Calculated properties

[ωB97X-D3(BJ)] oxidative addition (OA) saddle point of the gas-phase reaction Mo(C₆H₆)(CO)₂ + H₂O → MoH(C₆H₆)(OH)(CO)₂, singlet pathway: modulus of the imaginary frequency ω‡ = 1180 cm^-1, carbon–hydrogen interatomic distance for the additional bond joining the reactants = 1.65 Å, MBO(C–H) for the additional bond between reactants 1 and 2 = 0.23, overall charge on the first reactant's atoms by Hirshfeld (stockholder) partitioning = 0.19 e
[ωB97X-D3(BJ)] Ti(CH₃)Cl₃ + AlH(CH₃)₂ → TiHCl₃ + Al(CH₃)₃ ligand-exchange transition state in the gas phase, step 1 of the 2-step path with 2S+1 = 1: modulus of the imaginary frequency ω‡ = 146 cm^-1, titanium–aluminum interatomic distance for the additional bond joining the reactants = 2.75 Å, MBO(Ti–Al) for the additional bond between reactants 1 and 2 = 0.28, chlorine–aluminum interatomic distance for the additional bond joining the reactants = 2.78 Å, MBO(Cl–Al) for the additional bond between reactants 1 and 2 = 0.20, overall charge on the first reactant's atoms by Hirshfeld (stockholder) partitioning = -0.09 e
[ωB97X-D3(BJ)] transition state of the gas-phase abstraction Al(CH3CH(CH3)O)(CH3)2 + O → Al(CH3C(CH3)O)(CH3)2 + OH, triplet PES: modulus of the imaginary frequency ω‡ = 881 cm^-1, aluminum–oxygen interatomic distance for the additional bond joining the reactants = 1.74 Å, MBO(Al–O) for the additional bond between reactants 1 and 2 = 1.16, overall charge on the first reactant's atoms by Hirshfeld (stockholder) partitioning = 0.37 e, fragment spin population of reactant 1 = 1.32
[ωB97X-D3(BJ)] transition state of the gas-phase ligand exchange Hf(N(CH3)2)3Cp + BH3 → HfH(N(CH3)2)2Cp + BH2N(CH3)2, step 2 of the 2-step path with 2S+1 = 1: modulus of the imaginary frequency ω‡ = 45 cm^-1, hafnium–boron interatomic distance for the additional bond joining the reactants = 2.55 Å, MBO(Hf–B) for the additional bond between reactants 1 and 2 = 0.31, hafnium–hydrogen interatomic distance for the additional bond joining the reactants = 2.09 Å, MBO(Hf–H) for the additional bond between reactants 1 and 2 = 0.27, overall charge on the first reactant's atoms by Hirshfeld (stockholder) partitioning = 0.23 e